We ran r2SCAN ΔSCF on the niobium-hydrogen pair (Nb_{W}–Hᵢ) in 2H-WSe₂ (2H polytype, at the measured lattice, charge 0, atom: Se with 2 W at 2.53 Å and 1 Nb at 2.55 Å, 2.6 Å from the defect) (remark: such values missed their lab check, which had only other elements) and found that its Se 3d XPS chemical shift relative to the defect-free host is -0.25 eV, its Se 3d initial-state CLS vs. defect-free bulk is -0.24 eV and its final-state contribution to the Se 3d core-level shift relative to the perfect crystal is -0.01 eV.
When β-Ga2O3 (C2/m) with V on 4.17% of the Ga sites (1.6×10²¹ cm⁻³) (periodic array of neutral dopants, site beside 6 O, at the undoped r2SCAN lattice, site symmetry m, no spin-orbit coupling) is calculated with r2SCAN meta-GGA (remark: not checked against measurements), the mean energy of the second-lowest minority-spin vanadium d level in the conduction band above the valence band maximum is 5.92 eV, the lower edge of the second-lowest minority-spin V d band in the conduction band relative to the VBM is 5.29 eV, the E_top − E_VBM of the second-lowest minority-spin V d-derived level in the conduction band is 7.17 eV, the occupation of the second-lowest resonant V d level in the conduction band, spin-minority channel is 0.0 % and the V weight of the second-lowest minority-spin V d state in the conduction band is 57 %.
We ran r2SCAN+rVV10 on (Ca, Si)-codoped w-Al₀.₆₇Sc₀.₃₃N with Ca on 2.08% and Si on 2.08% of cation sites (zero stress, single Al₃₀Sc₁₆SiCaN₄₈ SQS, lowest-energy unconstrained switching path found, 48 f.u. reversed) (remark: not checked against measurements) and found that its polarization switching barrier is 69.8 meV per formula unit.
We ran r2SCAN meta-GGA on an In atom (bonded to 6 O; 3.74 Å from the defect) at interstitial H (charge +1; as a hydroxyl; nearest metals Zn at 2.4 Å, Zn at 2.5 Å, Zn at 2.5 Å, Zn at 2.7 Å and In at 3.2 Å) in amorphous 1:1:4 indium-gallium-zinc oxide (remark: not checked against measurements; a learned potential made the glass; without the cell's charged background, about 0.2 eV higher per unit of positive charge; with the core hole its sign may differ) and found that its ΔE_B(In 1s, initial state) with respect to the pristine-film In average is -0.09 eV and its In 1s BE shift (initial state only, same atom, defective minus pristine) is 0.01 eV.